boron diffusion via the O-Si⁴⁺-O path at a thick, rough Si(001)/SiO₂ interface strained by -5.0% (model C, charge +1, around site 32, Si-O-Si bond angles of 147° and 149°) by PET-MAD (a learned potential) → energy change in the hop -0.293 eV, migration barrier 1.98 eV